{"compound": "Hg₂Li₂GeTe₅", "space_group": "P1", "method": "r2SCAN meta-GGA", "density [g/cm³]": 5.78, "energy above competing phases [meV/atom]": 13, "cohesive energy [eV/atom]": 2.38}
{"compound": "PtCaP", "space_group": "I4₁md", "method": "r2SCAN meta-GGA", "density [g/cm³]": 7.55, "energy above competing phases [meV/atom]": 16, "cohesive energy [eV/atom]": 4.99, "states at Fermi level [per eV per atom]": 0.31}
{"compound": "GaZnMg₂", "space_group": "Fm-3m", "method": "DFT (PBEsol)", "density [g/cm³]": 4.26, "states at Fermi level [per eV per atom]": 0.32}
{"compound": "PtW₃", "space_group": "P6₃/mmc", "method": "r2SCAN meta-GGA", "density [g/cm³]": 19.71, "energy above competing phases [meV/atom]": 220, "cohesive energy [eV/atom]": 7.31, "states at Fermi level [per eV per atom]": 1.15}
{"compound": "Tb6MgO6Cl8", "space_group": "P-3m1", "method": "r2SCAN+rVV10", "density [g/cm³]": 5.40, "energy above competing phases [meV/atom]": 25}
{"compound": "Bi₄AuRh", "space_group": "P4/mmm", "method": "r2SCAN meta-GGA", "density [g/cm³]": 11.74, "energy above competing phases [meV/atom]": 36, "cohesive energy [eV/atom]": 3.08, "states at Fermi level [per eV per atom]": 0.34}
{"compound": "TbPo", "space_group": "Fm-3m", "method": "r2SCAN meta-GGA", "density [g/cm³]": 9.63, "energy above competing phases [meV/atom]": 67, "states at Fermi level [per eV per atom]": 0.64}
{"compound": "gamma-WBi₂O₆", "measured": "density 9.5 g/cm³", "method": "r2SCAN meta-GGA", "density [g/cm³]": 9.28, "energy above competing phases [meV/atom]": -44, "cohesive energy [eV/atom]": 5.13}
{"compound": "CuK₂As", "space_group": "Cmcm", "method": "r2SCAN meta-GGA", "density [g/cm³]": 3.23, "energy above competing phases [meV/atom]": -25}
{"compound": "TiLi₃SbO₆", "space_group": "C2", "method": "r2SCAN meta-GGA", "density [g/cm³]": 4.18, "cohesive energy [eV/atom]": 4.98}
{"compound": "Al₂Zn₂AgIr₃", "space_group": "P4/mmm", "system": "without spin polarization", "method": "r2SCAN meta-GGA", "density [g/cm³]": 12.89, "cohesive energy [eV/atom]": 4.91, "states at Fermi level [per eV per atom]": 0.249}
{"compound": "HoCu3I6", "space_group": "Pmn21", "method": "r2SCAN meta-GGA", "density [g/cm³]": 5.42, "energy above competing phases [meV/atom]": 28}
{"compound": "Ga₂CdI₂Br₆", "space_group": "P-3", "method": "rev-vdW-DF2", "density [g/cm³]": 4.15, "energy above competing phases [meV/atom]": 58}
{"compound": "mackinawite (FeS)", "space_group": "P4/nmm", "measured": "density 4.3 g/cm³ (mackinawite, natural mineral, minor Ni, calculated from X-ray cell); FeS (NiAs type, P63/mmc): cohesive energy 4.14 eV per atom", "method": "r2SCAN meta-GGA", "density [g/cm³]": 3.74, "energy above competing phases [meV/atom]": -47, "cohesive energy [eV/atom]": 4.36}
{"compound": "In₂CaO₄", "space_group": "R-3m", "method": "r2SCAN meta-GGA", "density [g/cm³]": 5.35, "energy above competing phases [meV/atom]": 124, "cohesive energy [eV/atom]": 4.75}
{"compound": "Cd(NO3)Cl", "space_group": "Pna21", "method": "r2SCAN+rVV10", "density [g/cm³]": 3.66, "energy above competing phases [meV/atom]": 34, "cohesive energy [eV/atom]": 3.46}